Task: estimate the DFT-r2SCAN result for MgHfNi$_2$Bi$_2$ (space group I$\bar{4}$2d, No. 122).
Answer: rms atomic displacement of magnesium per Cartesian direction at 0 K 0.059 Å, rms atomic displacement of hafnium per Cartesian direction at 0 K 0.030 Å, rms atomic displacement of nickel per Cartesian direction at 0 K 0.042 Å and rms atomic displacement of bismuth per Cartesian direction at 0 K 0.030 Å

Task: estimate the r2SCAN+U result for Sr$_2$LaMoO$_6$ (space group P2$_1$/c, No. 14).
Answer: rms atomic displacement of strontium per Cartesian direction at 0 K 0.043 Å, rms atomic displacement of lanthanum per Cartesian direction at 0 K 0.034 Å, rms atomic displacement of molybdenum per Cartesian direction at 0 K 0.032 Å and rms atomic displacement of oxygen per Cartesian direction at 0 K 0.063 Å

Q: What does DFT-r2SCAN give for CaZr$_4$(PO$_4$)$_6$ (space group R$\bar{3}$, No. 148)?
A: The rms atomic displacement of calcium per Cartesian direction at 0 K is 0.057 Å, the rms atomic displacement of zirconium per Cartesian direction at 0 K is 0.034 Å, the rms atomic displacement of phosphorus per Cartesian direction at 0 K is 0.040 Å and the rms atomic displacement of oxygen per Cartesian direction at 0 K is 0.064 Å.

Q: What does DFT-r2SCAN give for wurtzite BAs?
A: The rms atomic displacement of boron per Cartesian direction at 0 K is 0.053 Å and the rms atomic displacement of arsenic per Cartesian direction at 0 K is 0.033 Å.

Q: What does DFT-r2SCAN give for BaSn$_3$O$_4$ (space group P$\bar{6}$2c, No. 190)?
A: The rms atomic displacement of barium per Cartesian direction at 0 K is 0.039 Å, the rms atomic displacement of tin per Cartesian direction at 0 K is 0.038 Å and the rms atomic displacement of oxygen per Cartesian direction at 0 K is 0.063 Å.

Q: What does DFT-r2SCAN give for Ca$_2$AlTiSi$_2$O$_9$F (space group P1, No. 1)?
A: The rms atomic displacement of calcium per Cartesian direction at 0 K is 0.052 Å, the rms atomic displacement of aluminum per Cartesian direction at 0 K is 0.043 Å, the rms atomic displacement of titanium per Cartesian direction at 0 K is 0.037 Å, the rms atomic displacement of silicon per Cartesian direction at 0 K is 0.039 Å, the rms atomic displacement of oxygen per Cartesian direction at 0 K is 0.054 Å and the rms atomic displacement of fluorine per Cartesian direction at 0 K is 0.055 Å.

Q: What does DFT-r2SCAN give for Y$_2$Cu$_2$O$_5$ (space group Pnma, No. 62)?
A: The rms atomic displacement of yttrium per Cartesian direction at 0 K is 0.035 Å, the rms atomic displacement of copper per Cartesian direction at 0 K is 0.043 Å and the rms atomic displacement of oxygen per Cartesian direction at 0 K is 0.055 Å.

Task: estimate the DFT-r2SCAN result for CaPt$_3$O$_6$ (space group Cmmm, No. 65).
Answer: rms atomic displacement of calcium per Cartesian direction at 0 K 0.046 Å, rms atomic displacement of platinum per Cartesian direction at 0 K 0.025 Å and rms atomic displacement of oxygen per Cartesian direction at 0 K 0.049 Å

Q: What does r2SCAN+U give for Sr3CoIrO6 (space group C2/c)?
A: The rms atomic displacement of strontium per Cartesian direction at 0 K is 0.038 Å, the rms atomic displacement of cobalt per Cartesian direction at 0 K is 0.046 Å, the rms atomic displacement of iridium per Cartesian direction at 0 K is 0.026 Å and the rms atomic displacement of oxygen per Cartesian direction at 0 K is 0.058 Å.

Task: estimate the DFT-r2SCAN result for LaZnSn (space group P63/mmc).
Answer: rms atomic displacement of lanthanum per Cartesian direction at 0 K 0.036 Å, rms atomic displacement of zinc per Cartesian direction at 0 K 0.049 Å and rms atomic displacement of tin per Cartesian direction at 0 K 0.038 Å

Q: What does r2SCAN+U give for K$_2$NiO$_2$ (space group I4/mmm, No. 139)?
A: The rms atomic displacement of potassium per Cartesian direction at 0 K is 0.061 Å, the rms atomic displacement of nickel per Cartesian direction at 0 K is 0.051 Å and the rms atomic displacement of oxygen per Cartesian direction at 0 K is 0.071 Å.

Task: estimate the DFT-r2SCAN result for Al$_4$SiO$_8$ (space group C2/m, No. 12).
Answer: rms atomic displacement of aluminum per Cartesian direction at 0 K 0.041 Å, rms atomic displacement of silicon per Cartesian direction at 0 K 0.040 Å and rms atomic displacement of oxygen per Cartesian direction at 0 K 0.049 Å